Simulation summary

TiNi2Cu (space group P4/mmm), (110) surface, 10.7 Å film
functional: PBEsol
surface energy γ: 1.92 J m⁻²

(101) WMo₉ surface (space group P4/mmm), 9.2 Å film
functional: WC
remark: doubtful: it includes the strain energy of another functional's geometry
surface energy γ: 3.64 J m⁻²

(100) HfTiNi₂ surface (space group P2₁/m), 9.5 Å film
functional: SevenNet-l3i5 (machine-learned potential)
surface energy γ: 1.48 J m⁻²

(110) Ca₂Ti₂SnO₈ surface (space group C2/m), 5.3 Å film
functional: r2SCAN
surface energy γ: 0.94 J m⁻²

(001) Zr₂N surface (space group I4₁/amd), 4.8 Å film
functional: r²SCAN+SOC
surface energy γ: 1.71 J m⁻²

(110) LiBi₃O₄At₂ surface (space group Amm2), 5.9 Å film
functional: r2SCAN
surface energy γ: 0.48 J m⁻²

Np (space group Pnma), (001) surface, 5.9 Å film
functional: PET-OMat-S (machine-learned potential)
surface energy γ: 1.99 J m⁻²

(11-20) In₃AlP₄ surface (space group R-3m), 5.7 Å film
functional: PBEsol
surface energy γ: 0.90 J m⁻²

(101) Ta₅Ga₃ surface (space group I4/mcm), 11.3 Å film
functional: rev-vdW-DF2
remark: doubtful: it includes the strain energy of another functional's geometry
surface energy γ: 2.48 J m⁻²

(001) FeSb₂ surface (space group Pnnm), 4.7 Å film
functional: PBEsol
surface energy γ: 1.04 J m⁻²

(10-10) NiAs-type AlP surface (space group P6₃/mmc), 15.5 Å film
functional: PBEsol
surface energy γ: 1.21 J m⁻²

Ti2Nb2CN3 (space group P4/mmm), (110) surface, 10.8 Å film
functional: PBEsol
surface energy γ: 1.48 J m⁻²

Zr2S (space group P-3m1), (11-20) surface, 3.5 Å film
functional: HISS
remark: doubtful: it includes the strain energy of another functional's geometry
surface energy γ: 1.83 J m⁻²

V3Mo (space group Cmcm), (001) surface, 4.3 Å film
functional: PET-OMat-S (machine-learned potential)
surface energy γ: 2.44 J m⁻²

GaAlP2 (space group R-3m), (11-20) surface, 7.7 Å film
functional: PBEsol
surface energy γ: 0.95 J m⁻²

(110) Mg₅Zn surface (space group P4/mmm), 4.5 Å film
functional: r2SCAN
surface energy γ: 0.79 J m⁻²

(001) CePtZn surface (space group Pnma), 4.0 Å film
functional: PBEsol
surface energy γ: 1.43 J m⁻²

(100) Pb₂Cd₂SnSe₅ surface (space group R-3m), 10.7 Å film
functional: HSE06
surface energy γ: 0.40 J m⁻²

(100) HfRuPdGa surface (space group I-4m2), 4.2 Å film
functional: HSE06
remark: doubtful: it includes the strain energy of another functional's geometry
surface energy γ: 1.84 J m⁻²

Mg6Pt2Ag (space group P-3m1), (10-10) surface, 8.0 Å film
functional: PBEsol
surface energy γ: 1.12 J m⁻²

CoCu2 (space group P-6m2), (11-20) surface, 6.2 Å film
functional: EAM (force field)
surface energy γ: 1.88 J m⁻²

(101) SrCu₄Sn₂ surface (space group I4/mcm), 14.0 Å film
functional: HSE06
remark: doubtful: it includes the strain energy of another functional's geometry
surface energy γ: 0.94 J m⁻²

(100) AgSbSe₃ surface (space group C2/m), 13.6 Å film
functional: PET-OMat-S (machine-learned potential)
surface energy γ: 0.21 J m⁻²

(101) Hf₅MnSb₂ surface (space group I4/mcm), 9.8 Å film
functional: PBEsol
surface energy γ: 1.78 J m⁻²

Ga3Al2P5 (space group Imm2), (100) surface, 5.8 Å film
functional: r2SCAN
surface energy γ: 1.03 J m⁻²

In5As2Sb3 (space group R-3m), (11-20) surface, 4.1 Å film
functional: r2SCAN
remark: doubtful: it includes the strain energy of another functional's geometry
surface energy γ: 0.29 J m⁻²

(11-20) Zn₅SSe₃Te surface (space group R3m), 6.0 Å film
functional: r2SCAN
surface energy γ: 0.40 J m⁻²

Mg2Pb3S4Se (space group R-3m), (11-20) surface, 4.0 Å film
functional: LAK
remark: doubtful: it includes the strain energy of another functional's geometry
surface energy γ: 0.17 J m⁻²

(110) WIr₂Ga surface (space group P4/mmm), 4.0 Å film
functional: r²SCAN+SOC
remark: doubtful: it includes the strain energy of another functional's geometry
surface energy γ: 2.61 J m⁻²

(111) K2PtCl6-type K₂TiCl₆ surface, 11.2 Å film
functional: TM
remark: doubtful: it includes the strain energy of another functional's geometry
surface energy γ: 0.10 J m⁻²

(001) Ra₂GeO₄ surface (space group I4/mmm), 20.0 Å film
functional: r2SCAN
surface energy γ: 0.27 J m⁻²

Mn2Fe3Co2 (space group C2/m), (110) surface, 3.8 Å film
functional: MACE-MPA-0 (machine-learned potential)
surface energy γ: 2.38 J m⁻²